Calculated properties

- the reaction MoO2(acac)2* → MoO(acac)2* + O* on Mo(321) precovered with 7.8 H per nm², 1.67 nm² cell, acac: acetylacetonate: optB88-vdW//rev-vdW-DF2 (remark: the same calculation in rev-vdW-DF2 missed its lab check on clean surfaces' barriers; the barrier may be far too high, as the path may not begin at the reactant's lowest pose; no saddle was found on the path) energy of the proposed path's top above the adsorbed reactant 1.02 eV, energy of the proposed path's top relative to the gas-phase reactant -5.05 eV
- amorphous HfO2 with 6.7 OH per nm², band of the antisymmetric Si-C stretch of CH3 bonded to Si (mixed with the rock of CH3 bonded to Si; 2 modes per cell) at the reacting site after the step O-H* + SiMe3(NMe2) → O-SiMe3* + HNMe2, 1.2 nm² cell: DFT (PBEsol) (remark: one small patch, and a learned potential made the glass; the product may have lower forms) mean length of the stretching bonds 1.877 Å
- amorphous In-Zn-O with In:Zn = 2:1, In atom (bonded to 6 O; 3.83 Å from the defect) at interstitial H (charge -1; as a hydroxyl; nearest metals Zn at 2.1 Å, Zn at 2.4 Å, In at 2.7 Å, In at 2.8 Å and In at 2.9 Å): r2SCAN meta-GGA (remark: not checked against measurements; a learned potential made the glass; it may ionize in a larger cell; metals trap two of the electrons, and in HSE06 such forms are almost never as stable as charge +1; without the cell's charged background, about 0.2 eV higher per unit of positive charge; with the core hole its sign may differ) initial-state In 1s binding-energy shift (relative to its element's mean in the defect-free film) -0.15 eV, initial-state In 1s binding-energy shift (relative to the same atom without the defect) -0.08 eV
- Ir(CH2CH) adsorbed on Ir(100): rev-vdW-DF2 (remark: this method missed its lab check) formation energy (against Ir(s), CH4(g) and H2(g)) 1.98 eV
- initially clean m-ZrO2(001) after O → 2 F exchange at 2.8 O/nm² (rearranged structure), 1.07 nm² surface cell: r2SCAN+rVV10 shift of the vacuum level from the unmodified surface (against the potential deep in the slab) 0.04 eV
- aluminum nitride, (V_Al–Mg_Al) defect complex, charge -1, spin 3/2, about Cs symmetry, nucleus: Mg with 4 N at 2.00 to 2.03 Å, part of the defect, 2.02 Å from the atom with the most spin: r2SCAN on HSE06 geometries net spin on the atom (in its Voronoi cell) 0.002 electrons
- diffusion of scandium in bulk rhodium: r2SCAN meta-GGA (remark: this method missed its lab check) energy of the substitutional Sc above the most stable state of Sc there 0.00 eV, energy of the pair of substitutional Sc and a vacancy on Rh sites above the most stable state of Sc there 1.68 eV
- amorphous In-Zn-O with In:Zn = 1:5, Zn atom (bonded to 4 O; to 5 O without the defect; 3.11 Å from the defect) at interstitial H (charge +1; as a hydroxyl; nearest metals Zn at 2.4 Å, Zn at 2.4 Å, Zn at 2.6 Å, Zn at 2.6 Å and In at 2.7 Å): r2SCAN meta-GGA (remark: such values missed their lab check; a learned potential made the glass) quadrupole coupling C_Q of ⁶⁷Zn -19.5 MHz, field-gradient asymmetry η 0.69